* isolated neutral Se–Zr diatomic system, lowest-energy spin-unrestricted solution found: scalar-relativistic r2SCAN ⟨S²⟩ at 0.3 Å 2.00, ⟨S²⟩ at 0.35 Å 2.00, ⟨S²⟩ at 0.4 Å 2.00, ⟨S²⟩ at 0.45 Å 2.00, ⟨S²⟩ at 0.5 Å 0.00, ⟨S²⟩ at 0.6 Å 0.00
* the gas-phase reaction W(OiPr)6 → W(OiPr)5 + OiPr: a collision-limit estimate on PBE0-D3(BJ) (remark: not checked against measurements) log10 of an upper bound on the high-pressure rate constant in s⁻¹ at 200 °C -11.9, log10 of an upper bound on the high-pressure rate constant in s⁻¹ at 300 °C -6.0, log10 of an upper bound on the high-pressure rate constant in s⁻¹ at 400 °C -1.8
* a-In–Ga–Zn–O with cation ratio In:Ga:Zn = 2:1:2, H atom (neighbours Zn at 1.61 Å (which has 3 O), In at 2.17 Å (5 O); nearest O at 2.56 and 2.88 Å) at an O vacancy holding two H (charge +2; as one H on metal and a hydroxyl; the missing O was bonded to 2 In, 1 Ga and 1 Zn; nearest metals Zn at 1.9 Å, In at 2.2 Å, Ga at 2.4 Å, In at 2.6 Å and Zn at 3.2 Å): LAK on r2SCAN geometries (remark: such values missed their lab check, which had only other elements; a learned potential made the glass) C_Q(²H) 0.065 MHz, EFG asymmetry parameter η 0.10
* methylated amorphous SiO$_2$ with 2.8 Si-CH$_3$/nm² and 1.4 OH/nm² (model of SiOCH), reaction Ru(tmm)(CO)3 → Ru(tmm)(CO)2* + CO (Ru(tmm)(CO)3 = tricarbonyl(trimethylenemethane)ruthenium) at a full inhibitor layer of HCOOH (bound by HCOOH + OH* → CHO2* + H2O; 1.4 per nm²), less one molecule per cell,, 10 Pa gas pressure, 1.45 nm² cell: transition-state theory on r2SCAN+rVV10 (remark: not checked against measurements; one patch of a glass that a learned potential made; the slab may have a lower form; with estimated vibrations) activation energy from the local Arrhenius slope for gaseous product desorption at 250 °C 0.19 eV, log10(A$_{des}$ / s⁻¹) for the gaseous product at 250 °C 14.0, 250 °C desorption rate constant of the gaseous product, as log10(k/s⁻¹) 12.1
* Mo(110) with a (2×1) overlayer of 0.5 ML O in threefold hollow sites, reaction Hf(NMe2)4 → Hf(NMe2)3* + NMe2* (Hf(NMe2)4 = tetrakis(dimethylamido)hafnium), 1.12 nm² supercell: rev-vdW-DF2//r2SCAN+rVV10 (remark: not checked against measurements) ΔE$_r$ for forming the adsorbed products from the non-interacting reactants -2.93 eV
* Cu2O [Pn-3m], N on O's site next to N on O's site, charge -1, D2d symmetry, atom: one of the defect's two N, with 4 Cu as neighbours: r2SCAN meta-GGA (remark: a nearby empty level may soften the modes too much) highest single-atom vibrational wavenumber with all other atoms frozen 645 cm-1, Einstein wavenumber along the intermediate principal axis (all other atoms fixed) 642 cm-1, single-atom vibrational frequency in the softest direction with all other atoms frozen 637 cm-1
* wurtzite-type Ga$_{0.75}$Sc$_{0.25}$N with lanthanum substituted on 2.08% of the cation sites, stress-free, Ga$_{35}$Sc$_{12}$LaN$_{48}$ SQS supercell, one configuration, monodomain: DFT (PBEsol) (remark: the same calculation in r2SCAN+rVV10 missed its lab check) 33 component of the piezoelectric strain tensor d 10.1 pm/V, 31 component of the piezoelectric strain tensor d -4.1 pm/V, 15 component of the piezoelectric strain tensor d -4.3 pm/V, d33,f (clamped film, along c) 6.33 pm/V
* Sr-Hf co-doped wurtzite AlN with 4.17% Sr and 4.17% Hf on the cation sites, fully relaxed, single Al$_{44}$Sr$_2$Hf$_2$N$_{48}$ SQS: DFT-LDA (remark: the same calculation in r2SCAN+rVV10 missed its lab check) electromechanical coupling coefficient k_t² 9.7 %
* Ag-for-Cu substitution at the (101)[010] symmetric tilt grain boundary in the θ phase CuAl$_2$, 0.92 nm² per solute atom: RPBE (remark: not checked against measurements; a lower structure of the clean boundary exists) change in Griffith work of interfacial separation per solute atom (Rice-Wang, negative if embrittling), solute at the energetically preferred site on either fracture surface -0.54 eV
* amorphous In-Zn oxide (In:Zn = 1:1), O atom (bonded to 2 In and 2 Zn; 2.77 Å from the defect) at an O vacancy holding one H (charge -1; as H on metal; the missing O was bonded to 2 In and 1 Zn; nearest metals In at 1.6 Å, In at 1.8 Å, Zn at 2.3 Å, In at 3.2 Å and In at 3.3 Å): LAK on r2SCAN geometries (remark: such values missed their lab check; a learned potential made the glass; the structure isn't a minimum in HSE06; it may ionize in a larger cell; metals trap two of the electrons, and in HSE06 such forms are almost never as stable as charge +1) ¹⁷O quadrupole coupling C_Q (eQV_zz/h) 2.61 MHz
* the gas-phase ion-pair formation e⁻ + WHF3 → WF3⁺ + H⁻ + e⁻: ωB97M-V//ωB97X-D3(BJ) (remark: not checked against measurements; a ground state's spin is unsure; spin-contaminated) 0 K thermochemical limit for the reaction 10.51 eV
* appearance of Br⁺ from gaseous RhBr$_2$ under electron impact (co-products: RhBr + 2 e⁻): PBE0-D3(BJ)//ωB97X-D3(BJ) (remark: not checked against measurements) 0 K thermochemical limit for the reaction 14.42 eV
* Zr(NEtMe)4 adsorbed on bare anatase TiO2(101), molecular adsorption, coverage 0.52 nm⁻²: RPBE-D3//r2SCAN+rVV10 (remark: not checked against measurements; partly dissociated, with a bond stretched by over 18%) adsorption energy (negative if bound) -2.54 eV
* scission of surface-bound AlH(CH$_3$)$_2$ into surface-bound AlH(CH$_3$) and CH$_3$ on the Al/Rh termination of RhAl(110): harmonic transition-state theory on rev-vdW-DF2 (remark: this method missed its lab check on barriers; a bond is so stretched that an adsorbate may be little more than its pieces; only an estimate, as no saddle converged) log10(k$_f$/s⁻¹) at 200 °C 9.4, log10(k$_f$/s⁻¹) at 300 °C 9.8, log10(k$_f$/s⁻¹) at 400 °C 10.1, base-10 logarithm of the per-site reverse rate constant in s⁻¹ at 300 °C and unit coverages 8.6
* gaseous MoCl5: PBE0-D3(BJ) shortest Mo-Cl distance, centre to ligand 2.205 angstrom, r$_{max}$(Mo–Cl), central atom to ligand 2.291 angstrom, intrinsic atomic orbital partial charge on the central molybdenum 1.20 e, central-atom Mo charge from Bader charge analysis 2.09 e
* TiSi$_2$ (titanium disilicide) [Fddd, No. 70], N atoms randomly occupying interstitial sites, concentration of 2.9 per 100 host sites: DFT (PBEsol) density 4.15 g/cm^3, volume dilatation referred to a perfect lattice of as many sites (uncertain by no less than 0.5 percentage points) 1.9 %
* AlN(0001), with NH2 on three in four of the top Al atoms and NH3 on the rest, surface N atom (bonded to 2 H and Al, and to B of the adsorbate; donating 3 H bonds to N; 0.2 Å above the adsorbate-free surface's top heavy atom) beside intact adsorbed BCl3, coverage 1.00 per nm²: PBEsol ΔSCF on r2SCAN+rVV10 geometries (remark: its lab check passed, but had no case like this; the slab has an unscreened polarization field; the slab's own field lowers the top's lines by roughly 0.55 eV against the substrate's) N 1s core-electron binding energy (CEBE) from the adsorbate-free substrate's vacuum level on a scale anchored to one measured line 402.67 eV, nitrogen 1s core-electron binding energy shift (ΔCEBE) from the same level in the substrate 1.83 eV
* Ga$_2$O$_3$ in the amorphous state, O vacancy holding one H (charge 0; as H on metal; the missing O was bonded to 3 Ga; nearest metals Ga at 1.4 Å, Ga at 1.8 Å, Ga at 2.6 Å, Ga at 3.4 Å and Ga at 3.5 Å): r2SCAN meta-GGA (remark: not checked against measurements; a learned potential made the glass; this form is never the stable one in HSE06) second-moment width √M$_2$ of the full In, Ga and H ESR hyperfine envelope 87.4 mT, RMS field spread σ$_B$ of the whole In, Ga and H EPR hyperfine pattern about its center of gravity (largest single-nucleus contribution excluded) 14.1 mT, spin delocalization (participation ratio, fraction of the ~180-atom cell) 0.033
* wurtzite CoO(0001) with 5.7 bridging OH per nm² (a model of native cobalt oxide), acetylacetone (enol) adsorbed, 1.40 nm² supercell: HSE06-D3(BJ)//r2SCAN+rVV10 (remark: not checked against measurements) molecular adsorption energy (negative if bound) -0.72 eV
* isolated slab with 6 metal-atom layers built from bulk ferroelectric Pca21 Hf$_{0.5}$Zr$_{0.5}$O$_2$ in the (100) orientation, each surface takes up 2 O as peroxide per 26 Å² cell, polar direction c, Hf and Zr ordered in alternate layers: HSE06 on r2SCAN+rVV10 geometries (remark: this method missed its lab check; the k-mesh can miss a band edge) ionization energy from the bulk VBM at the positive polar surface 9.84 eV, ionisation energy from the bulk band edge (polarisation's negative face) 10.00 eV
* Si(100)-(2×1), with one Cl on each dimer atom, one impact of a neutral 35 eV Ar atom, incident along the normal, on a line that passes 1.91 Å from Si 1.2 Å below the top and 0.14 Å from Si 2.5 Å below the top, slab at 0 K, depths below the host's highest atom, negative above it: r2SCAN molecular dynamics (remark: the slab is thin for this impact; one trajectory, not a mean) projectile depth after 31.4 fs -0.66 angstrom, projectile depth after 36.5 fs -0.01 angstrom, projectile depth after 48.7 fs 1.24 angstrom, projectile depth after 89.1 fs 1.94 angstrom, projectile depth after 254.7 fs 3.21 angstrom, projectile depth after 380.7 fs 4.00 angstrom
* gas-phase reaction CH3CH2OH → CH3CHOH + H: rev-vdW-DF2//PBE0-D3(BJ) (remark: not checked against measurements) ΔH$_r$(T = 298 K) 384.6 kJ/mol
* non-crystalline Al$_2$O$_3$ with 7.2 surface OH groups per square nanometer, WF6 adsorbed on a full inhibitor layer of aniline (bound by aniline + OH* → C6H6N* + H2O; 4.5 per nm²), 1.11 nm² supercell: HSE06-D3(BJ)//r2SCAN+rVV10 (remark: not checked against measurements; one patch of a glass that a learned potential made; the slab has a lower form) molecular adsorption energy (negative if bound) -0.29 eV
* aqueous conversion of [Hf(C2H4NO2)(OH)3(H2O)2] (distorted pentagonal bipyramidal, singlet, ligand bound by 1 O on N and 1 carbonyl O, protonated at amide N) to [Hf(C2H4NO2)(OH)3] (trigonal bipyramidal, singlet, ligand bound by 1 O on N and 1 carbonyl O, protonated at amide N), balanced by liquid water; ligand, in any protonation state: acetohydroxamate: r2SCAN-D4/SMD//B3LYP-D4 with no outer waters (remark: not checked against measurements) ΔG° at 25 °C -0.3 kJ/mol
* m-zirconia, substitutional Co on the Zr site (Co$_{Zr}$), total magnetic moment 4 μB for q = +1 and 5 μB for q = 0: r2SCAN meta-GGA (remark: the same atoms are lower as another defect; the spin is unsure; the host also self-traps holes; from an extrapolated curve; such barriers missed their lab check, and real ones can be far lower) hole capture barrier E$_b$ (classical, CCD, initial charge state q = 0) 0.23 eV, Marcus hole-capture barrier, q = 0 0.23 eV
* m-HfO$_2$ (space group P21/c) with substitutional La at 6.25% and Gd at 6.25% of cation sites plus charge-compensating vacancies at 3.12% of O sites, fully relaxed, single Hf$_{28}$La$_2$Gd$_2$O$_{62}$ SQS: r2SCAN+rVV10 density 9.710 g/cm^3, effective polar vibrational mode frequency 320 cm-1
* exchange reaction MoO$_2$Br$_2$(g) + SiH$_2$Cl$_2$(g) → MoH(O)$_2$Br(g) + SiHBrCl$_2$(g): r2SCAN-D4//ωB97X-D3(BJ) (remark: not checked against measurements) enthalpy of the singlet transition state relative to the separated reactants at 298 K 100.6 kJ/mol
* free-standing (210) slab of antipolar orthorhombic (Pbca) HfO$_2$ with 8 cation layers, 10.0 x 5.2 x 5.0 Å reference cell for hkl, uncovered surfaces: one-shot HSE06 on r2SCAN+rVV10 orbitals and geometries (remark: not checked against measurements; the k-mesh can miss a band edge) bulk-referenced electron affinity (average of the two surfaces) 0.97 eV
* gas-phase reaction C2H4 → CH2CH + H: a collision-limit estimate on ωB97M-V//PBE0-D3(BJ) with Lindemann falloff (remark: not checked against measurements) upper bound on the rate constant as log10(k/s⁻¹), 300 °C, 100 Pa N$_2$ -26.8
* reaction of adsorbed Ru(CH3CH(CH2)CH3)Cl3 with adsorbed H to give adsorbed RuCl3 and CH3CH(CH3)CH3 on Al-terminated RuAl(100): harmonic transition-state theory on r2SCAN+rVV10//rev-vdW-DF2 (remark: the same calculation in rev-vdW-DF2 missed its lab check on barriers; a lower minimum lies just before the saddle) common logarithm of the rate constant of the forward reaction in s⁻¹ per site, at 200 °C and unit coverages 9.4, common logarithm of the rate constant of the forward reaction in s⁻¹ per site, at 300 °C and unit coverages 10.2, common logarithm of the rate constant of the forward reaction in s⁻¹ per site, at 400 °C and unit coverages 10.7
* monoclinic (P21/c) HfO2 with La on 6.25% of the cation sites and compensating vacancies on 1.56% of the O sites, clamped to the polar phase's (111) plane at +2% biaxial strain, in its own lowest orientation, one quasi-random Hf30La2O63 cell: r2SCAN+rVV10 mean Born effective charge on La atoms 4.31 e, mean Born effective charge on Hf atoms 5.13 e, mean Born effective charge on O atoms -2.58 e
* the transition state of the gas-phase reaction Si(CH3)3(OCH3) + Si(NH2)(OSiH3)3 → Si(CH3)3(NH2) + Si(OCH3)(OSiH3)3, singlet path; second reactant: a molecular model of an amino group on oxide; surface modeled: silicon oxynitride: ωB97X-D3(BJ) abs(ν$_{imag}$) 94 cm-1, sum of Hirshfeld atomic charges Σq over the fragment from reactant 1 0.04 e